{"compound": "Mg4HgZnO6", "space_group": "C2/m, No. 12", "method": "SevenNet-0+D3(BJ) (machine-learned potential)", "enthalpy of formation [eV per atom]": -2.1}
{"compound": "TaRu5Si4", "space_group": "P4/mmm, No. 123", "system": "(110) biaxial strain, ε = -1.5%", "method": "SevenNet-0 (machine-learned potential)", "remark": "without LO-TO splitting", "highest optical phonon frequency at Γ [1/cm]": 362}